First-principles data

1. CaPdGe in P-62m, no. 189: r2SCAN permittivity at 633 nm (ε1) -3.4, permittivity at 633 nm (ε2) 19
2. Ca2LaPt3 in Cmmm, no. 65: r2SCAN mean Bader charge (Ca) 1.38 e, mean Bader charge (La) 1.53 e, mean Bader charge (Pt) -1.43 e
3. K3CuPd2F9 in C2/m, no. 12: r2SCAN+U mean Bader charge (K) 0.91 e, mean Bader charge (Cu) 1.43 e, mean Bader charge (Pd) 1.29 e, mean Bader charge (F) -0.75 e
4. D024 TiPd3: r2SCAN resistivity times mean free path along worst axis 45.1 ×10⁻¹⁶ Ω m²